First-principles data

r2SCAN-D4/SMD//B3LYP-D4 gives the aqueous cleavage of the Ge-Ge bond of Ge(GeH3)(OH)F-GeH3 (a cluster model of germanium) by OH⁻ (3 further explicit waters, etchant at 1 mol/L, associative path) (remark: this method missed its lab check; the change with temperature is unreliable; ωB97M-V's barriers for Ge and SiGe are far above those from measured etch rates) a log10 of the Eyring rate constant per bond (s⁻¹) at 80 °C and 1 M etchant of 3.5. GGA-PBEsol predicts that the band of the O-H stretch of hydrogen-bonded OH bonded to two Al (2 modes per cell) at the reacting site before the step O-H* + (O)2MoF4* → (O)3MoF3* + HF (earlier: MoF6 binds at O-H and loses F as HF, then the grafted group loses F as HF to another O-H) on hydroxylated (0001) surface of α-Al2O3 at a bridging OH coverage of 15.3 nm⁻² (in-plane cell area of 1.4 nm²) (remark: not checked against measurements; rough, from few k-points) has an infrared intensity per cell, sum of the two in-plane polarizations of 1000 km/mol. PBEsol ΔSCF on r2SCAN+rVV10 geometries predicts that a W atom (in F5W; bonded to 5 F, and to 2 N of the surface) of reacted WF6 (split into F5H2NW (with NH2 from the slab, on N) and F (on Al)) on (10-10) surface of AlN with one NH2 group bound to each outermost aluminum atom and one hydrogen atom to each outermost nitrogen atom (at a coverage of 1.08/nm²) (remark: not checked against measurements; other products may be lower; less sure, as electrons probably drifted into a level that the hole pulls down; less sure for a transition metal in a compound) has a tungsten 4f7/2 core-electron binding energy shift (ΔCEBE) from W bonded to 6 F in gaseous WF6 of -4.93 eV. TASK on r2SCAN+rVV10 geometries predicts that a metal-ferroelectric-metal stack of (111)-oriented Pca2_1 Hf0.5Zr0.5O2 and Ir(111) electrodes at zero bias (6 cation planes thick, ordered alloy, fcc Ir strained to fit the film, abrupt single-domain model, polarization counted from cubic fluorite, with 1/2 O removed and 1/2 N added for each outermost cation at its top interface, polarized toward the top interface) (remark: not checked against measurements) has a top-interface CBO shift from the stoichiometric-interface value of -0.60 eV. r2SCAN+rVV10 gives the reaction Al-N + H2 → Al-H + H-N of one molecule with one Al-N bond in Al3O3N glass (at one 1.97 Å bond picked as typical, with the attacked Al bonded to 3 O and 2 N, and the leaving N to 4 Al at angles of 88°, 98° and 124° to the bond, with the molecule beside it, before it reacts) (remark: a learned potential made the glass; other bonds change too) an atoms-in-molecules (AIM) charge on the Al undergoing attack of 2.46 e, a Bader charge on the leaving N atom of -2.37 e, a q_Bader(attacking H of the molecule) of -0.11 e and a transferred-H Bader charge of 0.04 e. ωB97M-V//ωB97X-D3(BJ) gives the gas-phase abstraction ScCp2Cl + SiH3 → ScCp2 + SiH3Cl a transmission coefficient κ (Eckart tunneling, highest TS, 100 °C) of 1, a transmission coefficient κ (Eckart tunneling, highest TS, 200 °C) of 1, a transmission coefficient κ (Eckart tunneling, highest TS, 300 °C) of 1 and a transmission coefficient κ (Eckart tunneling, highest TS, 400 °C) of 1. RPBE//rev-vdW-DF2 gives the splitting of surface-bound Al(CH3) into one aluminum adatom and adsorbed CH3 on the (111) face of platinum (remark: a much lower path may exist) an energy barrier for the surface reaction from the adsorbed initial state of 1.48 eV. ωB97M-V//ωB97X-D3(BJ) predicts that the homogeneous gas-phase protolytic reaction between WO(NH2)3F and NH3 producing WO(NH2)4 and HF (remark: this method missed its lab check on activation energies; the saddle lies below the separated products) has an enthalpy of activation at 298 K (singlet pathway, from separated reactants) of 77.3 kJ/mol. r2SCAN+rVV10//rev-vdW-DF2 predicts that (CH3)2NNH2 on Cp-precovered Mo(110) (2.3 Cp/nm²) (in-plane cell area 1.75 nm²) (remark: the same calculation in rev-vdW-DF2 missed its lab check on clean surfaces) has a ΔE_ads (negative for stable adsorption) of -1.25 eV. r2SCAN-D4//ωB97X-D3(BJ) gives the gas-phase dissociative ionization e⁻ + MgH(NEt2) → Mg(NEt2)⁺ (rearranged) + H + 2 e⁻ (remark: not checked against measurements) a thermochemical threshold at 0 K of 9.49 eV. r²SCAN gives P incorporated on the Si sublattice paired with Mg incorporated on the Si sublattice in alpha-quartz O2Si (lowest formation energy configuration for each q) (remark: not checked against measurements) a defect relaxation volume in charge state -1 at EF = E_VBM of 9.8 Å³, a relaxation volume in charge state -1 with the Fermi level at the conduction band minimum of -5.1 Å³, a ∂E^f/∂ε_biax, (001) plane, tensile ε > 0, q = -1, EF = VBM of -55 meV/%, a rate of change of the formation energy with uniaxial-stress tensile strain along [100], q = -1, Fermi energy at the valence band edge, lowest value over orientations of -56 meV/% and a max. dE_f/dε over orientations (uniaxial stress ∥ [100], tensile ε > 0, q = -1, EF = E_VBM) of 26 meV/%. r²SCAN predicts that an O atom (bonded to 3 In and 1 Zn; 3.24 Å from the defect) at an O vacancy holding one H (charge +1; as H on metal; the missing O was bonded to 2 In, 1 Ga and 1 Zn; nearest metals In at 2.0 Å, In at 2.1 Å, Ga at 2.7 Å, Zn at 2.9 Å and Zn at 3.0 Å) in amorphous In-Ga-Zn oxide (In:Ga:Zn = 3:2:1) (remark: not checked against measurements; a learned potential made the glass; without the cell's charged background, about 0.2 eV higher per unit of positive charge; with the core hole its sign may differ) has an O 1s binding energy shift in the initial-state approximation, relative to the O mean in the pristine film of -0.03 eV and an initial-state contribution to the O 1s binding energy shift, referenced to the same atom with no defect present of -0.10 eV.